DFT results

* AuPTe (space group Cm), uniaxial [010] strain of +1.2%: WC (remark: doubtful) ⟨vF⟩ 6.719 10⁵ m/s